DFT results

Q: What does hybrid DFT (HSE06) give for the point defect Y_Mg in MgO (#225) (in its lowest form at each charge) (remark: not checked against measurements)?
A: The formation energy change ΔE_form at the VBM for defect charge +1 and a -1.5% hydrostatic change in cell volume is 199 meV, the formation energy change ΔE_form at the VBM for defect charge +1 and a +1.5% hydrostatic change in cell volume is -191 meV, the formation enthalpy change of the defect in charge state +1 with -2% equibiaxial strain in the (001) plane, Fermi energy at the valence-band edge is 447 meV, the formation enthalpy change of the defect in charge state +1 with +2% equibiaxial strain in the (001) plane, Fermi energy at the valence-band edge is -287 meV, the formation energy change ΔE_form at the VBM for defect charge +1 (uniaxial stress ∥ [110], -1% strain) is 119 meV and the formation energy change ΔE_form at the VBM for defect charge +1 (uniaxial stress ∥ [110], +1% strain) is -37 meV.

Q: What does hybrid DFT (HSE06) give for Al on Ga's site next to interstitial O in InGaZnO4 (P2/m) (with its cations ordered, in its lowest form at each charge) (remark: the supercell may bias an open shell's anisotropy; not checked against measurements)?
A: The formation energy change ΔE_form at the VBM for defect charge +1 and a -1.5% hydrostatic change in cell volume is 173 meV, the formation energy change ΔE_form at the VBM for defect charge +1 and a +1.5% hydrostatic change in cell volume is -170 meV, the formation enthalpy change of the defect in charge state +1 with -2% equibiaxial strain in the (001) plane, Fermi energy at the valence-band edge is -211 meV, the formation enthalpy change of the defect in charge state +1 with +2% equibiaxial strain in the (001) plane, Fermi energy at the valence-band edge is 197 meV, the formation energy change ΔE_form at the VBM for defect charge +1 (uniaxial stress ∥ [100], -1% strain) is -11 meV and the formation energy change ΔE_form at the VBM for defect charge +1 (uniaxial stress ∥ [100], +1% strain) is 10 meV.

Task: estimate the hybrid DFT (HSE06) result for the V_Zr–W_Hf complex in HfZrO4 (#7) (an ordered alloy, in its lowest form at each charge) (remark: not checked against measurements).
Answer: formation energy change ΔE_form at the VBM for defect charge -2 and a -1.5% hydrostatic change in cell volume 102 meV, formation energy change ΔE_form at the VBM for defect charge -2 and a +1.5% hydrostatic change in cell volume -157 meV, formation enthalpy change of the defect in charge state -2 with -2% equibiaxial strain in the (001) plane, Fermi energy at the valence-band edge -44 meV, formation enthalpy change of the defect in charge state -2 with +2% equibiaxial strain in the (001) plane, Fermi energy at the valence-band edge -339 meV, formation energy change ΔE_form at the VBM for defect charge -2 (uniaxial stress ∥ [100], -1% strain) 20 meV and formation energy change ΔE_form at the VBM for defect charge -2 (uniaxial stress ∥ [100], +1% strain) -66 meV

Task: estimate the hybrid DFT (HSE06) result for the P_Si–B_C complex in 4H-SiC (in its lowest form at each charge) (remark: not checked against measurements).
Answer: change in defect formation energy at -1.5% volumetric strain under hydrostatic deformation, charge state 0 51 meV, change in defect formation energy at +1.5% volumetric strain under hydrostatic deformation, charge state 0 -51 meV, change in defect formation energy at -2% biaxial strain in the (001) plane for charge state 0 114 meV, change in defect formation energy at +2% biaxial strain in the (001) plane for charge state 0 -120 meV, E_form(ε = -1%) − E_form(ε = 0), uniaxial σ ∥ [100], q = 0, lowest-energy orientation 23 meV and E_form(ε = +1%) − E_form(ε = 0), uniaxial σ ∥ [100], q = 0, lowest-energy orientation -23 meV

Task: estimate the hybrid DFT (HSE06) result for Zn on Ga's site in zinc-blende GaP (F-43m) (in its lowest form at each charge) (remark: not checked against measurements).
Answer: formation energy change ΔE_form at the VBM for defect charge -1 and a -1.5% hydrostatic change in cell volume -4 meV, formation energy change ΔE_form at the VBM for defect charge -1 and a +1.5% hydrostatic change in cell volume 2 meV, formation enthalpy change of the defect in charge state -1 with -2% equibiaxial strain in the (001) plane, Fermi energy at the valence-band edge -91 meV, formation enthalpy change of the defect in charge state -1 with +2% equibiaxial strain in the (001) plane, Fermi energy at the valence-band edge -137 meV, formation energy change ΔE_form at the VBM for defect charge -1 (uniaxial stress ∥ [110], -1% strain) -62 meV and formation energy change ΔE_form at the VBM for defect charge -1 (uniaxial stress ∥ [110], +1% strain) -33 meV

Task: estimate the DFT (PBEsol) result for Sc on Au's site in Au (Fm-3m) (remark: this method missed its lab check).
Answer: hydrostatic strain-induced shift in formation energy at ΔV/V = -1.5% 28 meV, hydrostatic strain-induced shift in formation energy at ΔV/V = +1.5% -29 meV, change in defect formation energy at -2% biaxial strain in the (111) plane -12 meV, change in defect formation energy at +2% biaxial strain in the (111) plane -52 meV, formation energy change ΔE_form (uniaxial stress ∥ [100], -1% strain) -3 meV and formation energy change ΔE_form (uniaxial stress ∥ [100], +1% strain) -6 meV

Task: estimate the hybrid DFT (HSE06) result for the Cu_i–N_O complex in α-Al2O3 (in its lowest form at each charge) (remark: the supercell may bias an open shell's anisotropy; not checked against measurements).
Answer: formation energy change ΔE_form at the VBM for defect charge +1 and a -1.5% hydrostatic change in cell volume 294 meV, formation energy change ΔE_form at the VBM for defect charge +1 and a +1.5% hydrostatic change in cell volume -284 meV, formation enthalpy change of the defect in charge state +1 with -2% equibiaxial strain in the (001) plane, Fermi energy at the valence-band edge 391 meV, formation enthalpy change of the defect in charge state +1 with +2% equibiaxial strain in the (001) plane, Fermi energy at the valence-band edge -126 meV, ΔE_form (-1% strain, uniaxial stress ∥ [100], q = +1, E_F at VBM, most stable orientation) 42 meV and ΔE_form (+1% strain, uniaxial stress ∥ [100], q = +1, E_F at VBM, most stable orientation) -47 meV

Q: What does hybrid DFT (HSE06) give for the point defect K_Ga in hexagonal GaN (in its lowest form at each charge) (remark: the spin is unsure; not checked against measurements)?
A: The change in defect formation energy at -1.5% volumetric strain under hydrostatic deformation, charge state 0 is 287 meV, the change in defect formation energy at +1.5% volumetric strain under hydrostatic deformation, charge state 0 is -284 meV, the change in defect formation energy at -2% biaxial strain in the (001) plane for charge state 0 is 579 meV, the change in defect formation energy at +2% biaxial strain in the (001) plane for charge state 0 is -621 meV, the E_form(ε = -1%) − E_form(ε = 0), uniaxial σ ∥ [100], q = 0, lowest-energy orientation is 94 meV and the E_form(ε = +1%) − E_form(ε = 0), uniaxial σ ∥ [100], q = 0, lowest-energy orientation is -112 meV.

Task: estimate the hybrid DFT (HSE06) result for the V_Si–V_N complex in β-Si3N4 (in its lowest form at each charge) (remark: not checked against measurements).
Answer: formation energy change ΔE_form at the VBM for defect charge -3 and a -1.5% hydrostatic change in cell volume -54 meV, formation energy change ΔE_form at the VBM for defect charge -3 and a +1.5% hydrostatic change in cell volume 10 meV, formation enthalpy change of the defect in charge state -3 with -2% equibiaxial strain in the (001) plane, Fermi energy at the valence-band edge -504 meV, formation enthalpy change of the defect in charge state -3 with +2% equibiaxial strain in the (001) plane, Fermi energy at the valence-band edge 103 meV, ΔE_form (-1% strain, uniaxial stress ∥ [100], q = -3, E_F at VBM, most stable orientation) -116 meV and ΔE_form (+1% strain, uniaxial stress ∥ [100], q = -3, E_F at VBM, most stable orientation) -62 meV

Task: estimate the hybrid DFT (HSE06) result for Ag on Al's site in wurtzite AlN (P63mc) (in its lowest form at each charge) (remark: not checked against measurements).
Answer: formation energy change ΔE_form at the VBM for defect charge -1 and a -1.5% hydrostatic change in cell volume 192 meV, formation energy change ΔE_form at the VBM for defect charge -1 and a +1.5% hydrostatic change in cell volume -188 meV, formation enthalpy change of the defect in charge state -1 with -2% equibiaxial strain in the (001) plane, Fermi energy at the valence-band edge 638 meV, formation enthalpy change of the defect in charge state -1 with +2% equibiaxial strain in the (001) plane, Fermi energy at the valence-band edge -673 meV, ΔE_form (-1% strain, uniaxial stress ∥ [100], q = -1, E_F at VBM, most stable orientation) 117 meV and ΔE_form (+1% strain, uniaxial stress ∥ [100], q = -1, E_F at VBM, most stable orientation) -124 meV

Q: What does hybrid DFT (HSE06) give for the point defect Pt_Si in diamond cubic Si (#227) (in its lowest form at each charge) (remark: the spin is unsure)?
A: The change in defect formation energy at -1.5% volumetric strain under hydrostatic deformation, charge state 0 is -21 meV, the change in defect formation energy at +1.5% volumetric strain under hydrostatic deformation, charge state 0 is 18 meV, the formation energy relative to the unstrained crystal at -2% biaxial strain in the (001) plane, most stable orientation, defect charge 0 is -388 meV, the formation energy relative to the unstrained crystal at +2% biaxial strain in the (001) plane, most stable orientation, defect charge 0 is -136 meV, the E_form(ε = -1%) − E_form(ε = 0), uniaxial σ ∥ [110], q = 0, lowest-energy orientation is -86 meV and the E_form(ε = +1%) − E_form(ε = 0), uniaxial σ ∥ [110], q = 0, lowest-energy orientation is -97 meV.

Q: What does DFT (PBEsol) give for Ga on Ru's site in hcp Ru (P63/mmc) (remark: this method missed its lab check)?
A: The hydrostatic strain-induced shift in formation energy at ΔV/V = -1.5% is 25 meV, the hydrostatic strain-induced shift in formation energy at ΔV/V = +1.5% is -30 meV, the change in defect formation energy at -2% biaxial strain in the (001) plane is -30 meV, the change in defect formation energy at +2% biaxial strain in the (001) plane is -25 meV, the formation energy change ΔE_form (uniaxial stress ∥ [100], -1% strain) is -6 meV and the formation energy change ΔE_form (uniaxial stress ∥ [100], +1% strain) is -3 meV.

Task: estimate the hybrid DFT (HSE06) result for the N_i–Si_Hf complex in monoclinic HfO2 (in its lowest form at each charge) (remark: not checked against measurements).
Answer: formation energy change ΔE_form at the VBM for defect charge -1 and a -1.5% hydrostatic change in cell volume 187 meV, formation energy change ΔE_form at the VBM for defect charge -1 and a +1.5% hydrostatic change in cell volume -149 meV, formation enthalpy change of the defect in charge state -1 with -2% equibiaxial strain in the (001) plane, Fermi energy at the valence-band edge 264 meV, formation enthalpy change of the defect in charge state -1 with +2% equibiaxial strain in the (001) plane, Fermi energy at the valence-band edge -372 meV, formation energy change ΔE_form at the VBM for defect charge -1 (uniaxial stress ∥ [100], -1% strain) 79 meV and formation energy change ΔE_form at the VBM for defect charge -1 (uniaxial stress ∥ [100], +1% strain) -74 meV

Task: estimate the hybrid DFT (HSE06) result for the point defect Mg_Ti in anatase TiO2 (#141) (in its lowest form at each charge) (remark: not checked against measurements).
Answer: formation energy change ΔE_form at the VBM for defect charge -2 and a -1.5% hydrostatic change in cell volume 66 meV, formation enthalpy change of the defect in charge state -2 with -2% equibiaxial strain in the (001) plane, Fermi energy at the valence-band edge 325 meV and formation energy change ΔE_form at the VBM for defect charge -2 (uniaxial stress ∥ [100], -1% strain) 72 meV

Task: estimate the DFT (PBEsol) result for the point defect Nb_W in bcc W (remark: this method missed its lab check).
Answer: hydrostatic strain-induced shift in formation energy at ΔV/V = -1.5% 44 meV, hydrostatic strain-induced shift in formation energy at ΔV/V = +1.5% -45 meV, change in defect formation energy at -2% biaxial strain in the (110) plane 65 meV, change in defect formation energy at +2% biaxial strain in the (110) plane -75 meV, formation energy change ΔE_form (uniaxial stress ∥ [100], -1% strain) 14 meV and formation energy change ΔE_form (uniaxial stress ∥ [100], +1% strain) -12 meV

Q: What does hybrid DFT (HSE06) give for the V_Sc–V_O complex in C-type Sc2O3 (in its lowest form at each charge) (remark: the supercell may bias an open shell's anisotropy; not checked against measurements)?
A: The formation energy change ΔE_form at the VBM for defect charge -2 and a -1.5% hydrostatic change in cell volume is 110 meV, the formation energy change ΔE_form at the VBM for defect charge -2 and a +1.5% hydrostatic change in cell volume is -128 meV, the strain-induced change in formation energy of the defect in charge state -2 with the Fermi level at the valence band maximum, most favourable orientation, (001) biaxial strain of -2% is -77 meV, the strain-induced change in formation energy of the defect in charge state -2 with the Fermi level at the valence band maximum, most favourable orientation, (001) biaxial strain of +2% is -473 meV, the ΔE_form (-1% strain, uniaxial stress ∥ [110], q = -2, E_F at VBM, most stable orientation) is -39 meV and the ΔE_form (+1% strain, uniaxial stress ∥ [110], q = -2, E_F at VBM, most stable orientation) is -104 meV.